DFT results

optB88-vdW//r2SCAN+rVV10 predicts that the reaction Si-H* + SiCl4 → Si-Cl* + SiHCl3 on Si(110), with one H on each top Si atom (1.25 nm² cell) (remark: r2SCAN+rVV10 missed its lab check on barriers) has an activation barrier from the adsorbed state of 1.87 eV and an E<sub>TS</sub> relative to the separated reactants of 1.45 eV.
RPBE//r2SCAN+rVV10 gives the reaction HfCp2Me2 → Hf(C5H5)2Me* + Me* (HfCp2Me2 = bis(cyclopentadienyl)dimethylhafnium) on bare TiN(100) (1.16 nm² cell) (remark: r2SCAN+rVV10 missed its lab check on barriers) an activation barrier from the adsorbed state of 1.38 eV and an E<sub>TS</sub> relative to the separated reactants of 1.83 eV.
rev-vdW-DF2 on r2SCAN+rVV10 geometries gives the reaction Ge-O + H2O → Ge-OH + H-O of one molecule with one Ge-O bond in amorphous GeO2 (at one 1.76 Å bond picked as typical, with the attacked Ge bonded to 4 O, and the leaving O to 2 Ge at an angle of 126° to the bond) (remark: barely checked against measurements; a learned potential made the glass; other bonds change too; probably about 0.2 eV too low, to judge by coupled cluster on molecules; the highest of 2 saddles; includes the molecule's move from another atom, where it may react more easily) an activation barrier ΔE‡ referenced to the molecule's most stable precursor state at the bond of 1.44 eV.
rev-vdW-DF2 on r2SCAN+rVV10 geometries gives the reaction P-O + H2O → P-OH + H-O of one molecule with one P-O bond in phosphosilicate glass with one P to eight Si (modelled as Si32P4O74) (at one 1.54 Å bond picked as typical, with the attacked P bonded to 4 O, and the leaving O to 1 P and 1 Si at an angle of 157° to the bond) (remark: barely checked against measurements; the glass is a bond-switching model; other bonds change too; probably about 0.2 eV too low, to judge by coupled cluster on molecules; the highest of 2 saddles; the H passes by way of another atom; includes the molecule's move from another atom, where it may react more easily; a higher saddle may lie on the way) an activation barrier ΔE‡ referenced to the molecule's most stable precursor state at the bond of 0.81 eV.